Computed values

platinum boride Pt$_{2}$B (P6$_{3}$/mmc), substitutional Fe impurity at the Pt site ($\mathrm{Fe_{Pt}}$), 1 out of 16; GGA-PBEsol; density of states within about 0.4 eV of the Fermi energy: 0.537 states/eV per atom; electron spin polarization in an energy window around E$_{F}$: -12.02 %; total spin magnetic moment of the cell: 2.65 μB; maximum atom-resolved spin moment: 2.441 μB
AgCuMg$_{3}$Y$_{3}$Zn (P-6); GGA-PBEsol; density of states within about 0.4 eV of the Fermi energy: 0.846 states/eV per atom
barium gallium silicide Ba$_{2}$GaSi$_{3}$ (Fmmm), neutral Ga monovacancy ($\mathrm{V_{Ga}}$), 24-atom host supercell; HSE12s; density of states within about 0.4 eV of the Fermi energy: 0.382 states/eV per atom
Ti3CrC4 (R-3m), neutral C vacancy (next to 3 Cr and 3 Ti), 32-atom cell; HISS; density of states within about 0.4 eV of the Fermi energy: 0.162 states/eV per atom; electron spin polarization in an energy window around E$_{F}$: 33.62 %; total spin magnetic moment of the cell: 8.725 μB; maximum atom-resolved spin moment: 2.448 μB
Sr2Rh4BiSb3 (C222), neutral Rh vacancy (site 2 of 3), 30-atom cell; HSE06; density of states within about 0.4 eV of the Fermi energy: 0.513 states/eV per atom
CaMgZn$_{2}$Al intermetallic (I-4m2), neutral Al monovacancy ($\mathrm{V_{Al}}$), 25-atom host supercell; r²SCAN; density of states within about 0.4 eV of the Fermi energy: 0.465 states/eV per atom
MgRh2NiN (P4/mmm); r²SCAN; density of states within about 0.4 eV of the Fermi energy: 0.683 states/eV per atom
YRh$_{2}$Zn$_{3}$ intermetallic (P6/mmm), neutral Zn monovacancy ($\mathrm{V_{Zn}}$), 36-atom host supercell; HSEsol; density of states within about 0.4 eV of the Fermi energy: 0.407 states/eV per atom
ordered TiPtCuIn$_{0.5}$Al$_{0.5}$ (P-4m2), substitutional W impurity at the Ti site ($\mathrm{W_{Ti}}$) (14-fold site), 1 out of 8; LDA; density of states within about 0.4 eV of the Fermi energy: 0.422 states/eV per atom
Mg$_{5}$Rh$_{6}$Bi intermetallic (C2/m), neutral Mg monovacancy ($\mathrm{V_{Mg}}$) (site 1 of 3), 36-atom host supercell; r²SCAN; density of states within about 0.4 eV of the Fermi energy: 0.433 states/eV per atom
VIrRhCo intermetallic (P2/m); HSE06; density of states within about 0.4 eV of the Fermi energy: 0.390 states/eV per atom
ScCuGa$_{2}$ intermetallic (P4/mmm), substitutional W impurity at the Sc site ($\mathrm{W_{Sc}}$), 1 out of 8; HSE06; density of states within about 0.4 eV of the Fermi energy: 0.347 states/eV per atom
HfZr5N5 (P-1); HSE06; density of states within about 0.4 eV of the Fermi energy: 0.314 states/eV per atom
Hg3Mg2S4Se (Imm2); r²SCAN; density of states within about 0.4 eV of the Fermi energy: 0.228 states/eV per atom
AgBRh$_{4}$Sc$_{2}$Zn (I4mm); BEEF-vdW; density of states within about 0.4 eV of the Fermi energy: 0.263 states/eV per atom; mixing energy relative to Sc$_{2}$Rh$_{4}$Zn$_{2}$B and Sc$_{2}$Rh$_{4}$Ag$_{2}$B in the I4/mmm structure: -7.632 meV atom⁻¹
Ca$_{2}$Pt$_{3}$CuAl$_{4}$ intermetallic (C222), substitutional Ga impurity at the Al site ($\mathrm{Ga_{Al}}$) (site 1 of 3), 1 out of 12; GGA-PBEsol; density of states within about 0.4 eV of the Fermi energy: 0.507 states/eV per atom
Cu$_{2}$SiTe$_{4}$ (I-42m), substitutional I impurity at the Te site ($\mathrm{I_{Te}}$), 5% I-doped; r²SCAN; density of states within about 0.4 eV of the Fermi energy: 0.588 states/eV per atom
ScPd$_{14}$Ag intermetallic (P4/mmm); r2SCAN+D3(BJ); density of states within about 0.4 eV of the Fermi energy: 1.111 states/eV per atom
NbMo3As6 (Cm), neutral As vacancy (site 4 of 6), 30-atom cell; HISS; density of states within about 0.4 eV of the Fermi energy: 0.320 states/eV per atom
NbMo intermetallic (Pm-3m); vdW-DF-C09; density of states within about 0.4 eV of the Fermi energy: 0.682 states/eV per atom
ordered Hf$_{0.5}$Zr$_{0.5}$Si$_{2}$ (P-1); GGA-PBEsol; density of states within about 0.4 eV of the Fermi energy: 0.276 states/eV per atom; polycrystalline shear modulus in the Voigt-Reuss-Hill approximation: 102.1 GPa; polycrystalline Young's modulus (Hill): 245.4 GPa; frequency of the highest optical mode at Γ in the computed cell: 445.3 cm⁻¹; mixing energy relative to HfSi$_{2}$ and ZrSi$_{2}$ in the Cmcm structure: -0.242 meV atom⁻¹; Hill-averaged Poisson ratio: 0.202
CrRu$_{5}$ intermetallic (Amm2); v2-sregTM; density of states within about 0.4 eV of the Fermi energy: 0.959 states/eV per atom
Co$_{3}$GaAl$_{3}$ intermetallic (R-3m); HSE12s; density of states within about 0.4 eV of the Fermi energy: 0.201 states/eV per atom; electron spin polarization in an energy window around E$_{F}$: 10.17 %; maximum atom-resolved spin moment: 1.563 μB
A15 Nb$_{3}$Rh, substitutional Mn impurity at the Nb site ($\mathrm{Mn_{Nb}}$), 1 out of 24; HSE03; density of states within about 0.4 eV of the Fermi energy: 0.616 states/eV per atom; electron spin polarization in an energy window around E$_{F}$: 4.51 %; maximum atom-resolved spin moment: 4.124 μB
Rh$_{2}$Cd$_{5}$ intermetallic (Pbam), neutral Rh monovacancy ($\mathrm{V_{Rh}}$), 28-atom host supercell; r²SCAN; density of states within about 0.4 eV of the Fermi energy: 0.397 states/eV per atom
ThSi2-type YSi2 (I41/amd), Al substituting for Si, 1 in 20; r²SCAN; density of states within about 0.4 eV of the Fermi energy: 0.418 states/eV per atom
MoAl$_{5}$ intermetallic (P6$_{3}$22), substitutional Be impurity at the Al site ($\mathrm{Be_{Al}}$) (site 1 of 3), 1 out of 40; r²SCAN; density of states within about 0.4 eV of the Fermi energy: 0.186 states/eV per atom
TaV$_{2}$Ga intermetallic (P4/mmm); HSE06; density of states within about 0.4 eV of the Fermi energy: 0.569 states/eV per atom; polycrystalline shear modulus in the Voigt-Reuss-Hill approximation: 81.07 GPa; polycrystalline Young's modulus (Hill): 212.8 GPa; c$_{11}$: 286.6 GPa; c$_{12}$: 173.8 GPa; c$_{13}$: 120.3 GPa
TaCoRu intermetallic (Imma); r²SCAN; density of states within about 0.4 eV of the Fermi energy: 1.241 states/eV per atom
SrCa$_{2}$Ir intermetallic (Cmcm), neutral antisite Ca on the Sr sublattice ($\mathrm{Ca_{Sr}}$), 24-atom host supercell; SOGGA11; density of states within about 0.4 eV of the Fermi energy: 0.539 states/eV per atom
Pt$_{3}$Se$_{4}$Te$_{2}$ (R3); LDA; density of states within about 0.4 eV of the Fermi energy: 0.338 states/eV per atom
lanthanum cobalt nickel nitride La$_{2}$CoNiN (P4/mmm); r²SCAN; density of states within about 0.4 eV of the Fermi energy: 0.601 states/eV per atom